Computed values

Q: What does DFT (PBEsol) give for NiFe [P-6m2]?
A: The density of states within about 0.2 eV of the Fermi level is 0.931 states/eV per atom, the mean Fermi velocity is 3.275 10⁵ m/s, the spin polarisation near the Fermi level is -43.57 % and the largest spin moment on one atom is 2.375 μB.
In the lab, Fe0.5Ni0.5 (alloy, Fm-3m) shows an ordered moment of 2.54 μB (single crystal, for Fe, 300 K, disordered, neutron scattering).

Q: What does optB88-vdW give for a neutral sulfur vacancy (next to 3 W) in hexagonal WTaS$_{4}$ [No. 187] (24-atom cell)?
A: The density of states within about 0.4 eV of the Fermi level is 0.419 states/eV per atom.

Q: What does optB88-vdW give for a nanosheet of rhombohedral Sb$_{2}$Se$_{2}$Te [No. 160] (3 layers) (remark: doubtful: it includes the strain energy of another functional's geometry)?
A: The cleavage energy is 0.41 J/m².

Task: estimate the BLYP result for monoclinic ordered NaAgSb$_{2}$Se$_{3.5}$S$_{0.5}$ [No. 8] (remark: doubtful: it includes the strain energy of another functional's geometry).
Answer: formation energy -0.33 eV per atom

Task: estimate the PBEsol+D3 result for a nanosheet of rhombohedral GaTlSeTe [No. 160] (2 layers).
Answer: cleavage energy 0.46 J/m²

Q: What does DFT (PBE) give for ZrAgCu4 [F-43m] (remark: doubtful: the k-mesh, or the interpolation on it, may be too coarse)?
A: The density of states within about 0.4 eV of the Fermi level is 0.456 states/eV per atom.

Q: What does optB86b-vdW give for a sheet of Mo3S4SeTe [Cm] (1 layer) (remark: doubtful)?
A: The electron affinity is 3.95 eV.

Q: What does DFT (r2SCAN) give for a neutral silicon vacancy (5-fold site) in tetragonal AuSrSi$_{3}$ [No. 107] (25-atom cell, from the pure elements) (remark: doubtful)?
A: The formation energy is 1.22 eV.

Task: estimate the DFT (PBE) result for a (11-20) film of MoN (about 9 Å thick).
Answer: density of states within about 0.2 eV of the Fermi level 0.628 states/eV per atom

Task: estimate the PBE0+D3(BJ) result for a slab cut parallel to the (100) plane of ordered Sr$_{0.5}$Ca$_{0.5}$TiO$_{3}$ (about 8 Å thick, with S for the outermost O).
Answer: electron affinity 5.03 eV

Q: What does PET-OMAD-S+D3(BJ) (machine-learned potential) give for monoclinic ordered In$_{0.5}$Ga$_{0.5}$As$_{0.125}$P$_{0.875}$ [No. 6]?
A: The shear modulus (Hill average) is 35.52 GPa, the Young's modulus (Hill average) is 91.93 GPa, the highest zone-centre vibration of the computed cell is 372.2 cm⁻¹, the energy of mixing from InGaAs2 and InGaP2 in the Amm2 structure is 0.824 meV/atom, the Poisson's ratio (Hill average) is 0.294 and the Vickers hardness (empirical estimate) is 5.364 GPa.

Q: What does DFT (PBEsol) give for neutral Vac_O (site 1 of 4) in HfNbTi₂O₈ [No. 35] (24 atoms/cell)?
A: The mean outward shift of the defect site's first shell of neighbours is -0.056 Å and the largest shift of a host atom is 0.217 Å.